DFT results

Ho4PdGa12 intermetallic (Im-3m)
functional: DFT (r2SCAN)
mean Bader atomic volume of holmium: 16.3 Å3
mean Bader atomic volume of palladium: 20.5 Å3
mean Bader atomic volume of gallium: 18.7 Å3

ScGaSi (scandium gallium silicide) (Cmcm)
functional: DFT (r2SCAN)
mean Bader atomic volume of scandium: 11.1 Å3
mean Bader atomic volume of gallium: 19.7 Å3
mean Bader atomic volume of silicon: 21.6 Å3